Computed values

Compound & Symmetry & Functional & Result \\
\hline
Al1 Sn8 Sr4 & Pmm2 & r²SCAN & main component Vzz of the EFG tensor at Al 0.33 ×10²¹ V/m²; η of the EFG at Al 0.21; unsigned quadrupole coupling constant (QCC) of Al 1.17 MHz; highest-frequency Al NQR line 0.347 MHz \\
Ag1 Ge2 O6 Sr1 & C2/c & r²SCAN & main component Vzz of the EFG tensor at Ge -8.76 ×10²¹ V/m²; η of the EFG at Ge 0.13; unsigned quadrupole coupling constant (QCC) of Ge 41.5 MHz; highest-frequency Ge NQR line 6.91 MHz \\
RbTlO2 & R-3m & r²SCAN & main component Vzz of the EFG tensor at Rb -11.5 ×10²¹ V/m²; η of the EFG at Rb 0.00; unsigned quadrupole coupling constant (QCC) of Rb 37.1 MHz; highest-frequency Rb NQR line 18.5 MHz; main component Vzz of the EFG tensor at Tl 12.5 ×10²¹ V/m²; η of the EFG at Tl 0.00 \\
F6 Sb1 Tl1 & R-3m & r²SCAN & main component Vzz of the EFG tensor at F 15.3 ×10²¹ V/m²; η of the EFG at F 0.12 \\
Al3 Au1 Ti2 & P6_3/mmc & r²SCAN & main component Vzz of the EFG tensor at Ti -2.00 ×10²¹ V/m²; η of the EFG at Ti 0.00; unsigned quadrupole coupling constant (QCC) of Ti 11.9 MHz; highest-frequency Ti NQR line 2.55 MHz; main component Vzz of the EFG tensor at Al 0.38 ×10²¹ V/m²; η of the EFG at Al 0.01 \\
C19H18FNO & P2_1 & r2SCAN+rVV10 & main component Vzz of the EFG tensor at O -15.3 ×10²¹ V/m²; η of the EFG at O 0.15; unsigned quadrupole coupling constant (QCC) of O 9.46 MHz; highest-frequency O NQR line 2.83 MHz; main component Vzz of the EFG tensor at N -7.76 ×10²¹ V/m²; η of the EFG at N 0.18 \\
Ca2 H8 Th1 & Immm & r²SCAN & main component Vzz of the EFG tensor at Ca 1.10 ×10²¹ V/m²; η of the EFG at Ca 0.35; unsigned quadrupole coupling constant (QCC) of Ca 1.09 MHz; highest-frequency Ca NQR line 0.230 MHz; main component Vzz of the EFG tensor at Th 12.6 ×10²¹ V/m²; η of the EFG at Th 0.05 \\
K2Pb(BO3)2 & R-3m & r²SCAN & main component Vzz of the EFG tensor at B 2.71 ×10²¹ V/m²; η of the EFG at B 0.00; unsigned quadrupole coupling constant (QCC) of B 2.66 MHz; highest-frequency B NQR line 1.33 MHz; main component Vzz of the EFG tensor at O -10.2 ×10²¹ V/m²; η of the EFG at O 0.94 \\
As2 Cu1 Yb1 & P4/nmm & r²SCAN & main component Vzz of the EFG tensor at Cu 1.19 ×10²¹ V/m²; η of the EFG at Cu 0.00; unsigned quadrupole coupling constant (QCC) of Cu 6.35 MHz; highest-frequency Cu NQR line 3.17 MHz \\
Ba1 Co4 O7 Yb1 & Cc & r2SCAN+U & main component Vzz of the EFG tensor at Ba -4.20 ×10²¹ V/m²; η of the EFG at Ba 0.86; unsigned quadrupole coupling constant (QCC) of Ba 24.0 MHz; highest-frequency Ba NQR line 13.4 MHz \\
Sr2NiO3Cl & P4/nmm & r2SCAN+U & main component Vzz of the EFG tensor at Ni 0.86 ×10²¹ V/m²; η of the EFG at Ni 0.00; unsigned quadrupole coupling constant (QCC) of Ni 3.37 MHz; highest-frequency Ni NQR line 1.68 MHz; main component Vzz of the EFG tensor at Cl 0.57 ×10²¹ V/m²; η of the EFG at Cl 0.00 \\
Al4 Rh5 Zr1 & P4/mmm & r²SCAN & main component Vzz of the EFG tensor at Zr -8.36 ×10²¹ V/m²; η of the EFG at Zr 0.00; unsigned quadrupole coupling constant (QCC) of Zr 35.6 MHz; highest-frequency Zr NQR line 10.7 MHz \\